Simulation summary

PBE predicts that Ga3CuRu4 (Im-3m) has an energy of formation of -0.1 eV per atom.
r²SCAN gives VB2 (I41/amd) an energy of formation of -0.8 eV per atom. Experiment gives VB2 (P6/mmm) a formation enthalpy of -203.67 kJ/mol (298 K).
PBEsol predicts that Ca3Sc4Al5 (P4/mmm) has an energy of formation of -0.3 eV per atom.
HSE06 gives MgBeCl4 (Cmcm) an energy of formation of -1.7 eV per atom.
r²SCAN predicts that adamite-type Zn2PO5H has an energy of formation of -1.9 eV per atom.
r2SCAN+rVV10 gives W2Ag3Rb7O8 (Cm) an energy of formation of -1.5 eV per atom.
r²SCAN predicts that BeBaGeO4 (Cm) has an energy of formation of -2.6 eV per atom.
r²SCAN gives MoMgBa2O6 (Fm-3m) an energy of formation of -2.9 eV per atom.
r2SCAN+rVV10 gives GaThH (Cmcm) an energy of formation of -0.7 eV per atom.
r2SCAN+D4 gives WAlBiO6 (P3) an energy of formation of -2.4 eV per atom.
r2SCAN+rVV10 predicts that Sn4In2ScY (I4/mmm) has an energy of formation of -0.4 eV per atom.
r2SCAN+rVV10 gives ZnNa6S4 (P63mc) an energy of formation of -1.2 eV per atom.
r2SCAN+rVV10 gives In3P2SBr (Pmn21) an energy of formation of -0.5 eV per atom.
r²SCAN predicts that CsHBr4 (Cm) has an energy of formation of -0.8 eV per atom.
PBEsol predicts that InCd2Ca (P4/mmm) has an energy of formation of -0.3 eV per atom.
r2SCAN+rVV10 gives K4TeSe2 (R-3m) an energy of formation of -1.2 eV per atom.
r2SCAN+rVV10 predicts that K2SiSb2 (Ibam) has an energy of formation of -0.4 eV per atom.
r²SCAN gives BiPtBa (P-6m2) an energy of formation of -0.9 eV per atom.
r²SCAN predicts that PdTa4Hf2 (I4/mmm) has an energy of formation of -0.2 eV per atom.
r²SCAN predicts that TaBiO4 (Pnna) has an energy of formation of -2.4 eV per atom.
r²SCAN gives NaPtH (P4/mmm) an energy of formation of -0.2 eV per atom.
r²SCAN gives Al2MoNb5Zr4 (Amm2) an energy of formation of -0.2 eV per atom.
r2SCAN+rVV10 predicts that Ra2SbI (R-3m) has an energy of formation of -1.6 eV per atom.
r²SCAN gives Rb6CdO4 (P63mc) an energy of formation of -1.2 eV per atom.